DFT results

HfZrN2(11-20) surface (space group P-6m2), 6.3 Å film / PET-OMAD-S (machine-learned potential) / E_surf: 2.5 J m⁻²
CoAg(11-20) surface (space group R-3m), 6.8 Å film / PBE / E_surf: 1.1 J m⁻²
WMo5 (space group C2/m), (100) surface, 11.5 Å film / PBEsol / E_surf: 3.3 J m⁻²
CoFe(11-20) surface (space group R-3m), 5.1 Å film / EAM (force field) / E_surf: 2.0 J m⁻²